Compound, Space group, Functional, Result
AgAuAl2Te4, #121, r2SCAN+rVV10, principal EFG component Vzz at the Ag site -3.64 ×10²¹ V/m²; Ag quadrupolar asymmetry parameter ηQ 0.00; principal EFG component Vzz at the Al site 0.53 ×10²¹ V/m²; Al quadrupolar asymmetry parameter ηQ 0.00; absolute value of eQV_zz/h at the aluminum nucleus 1.89 MHz; highest ν_NQR(Al) 0.566 MHz
BaSbAs2, #12, HSE06, calculated band-gap energy (incl. SOC) 0.00 eV
YCoGa3, #221, r2SCAN, ΔEf -0.47 eV/atom
arsenopyrite iron arsenic sulfide, -, r2SCAN, principal EFG component Vzz at the S site -5.37 ×10²¹ V/m²; S quadrupolar asymmetry parameter ηQ 0.56; absolute value of eQV_zz/h at the sulfur nucleus 9.01 MHz; highest ν_NQR(S) 4.73 MHz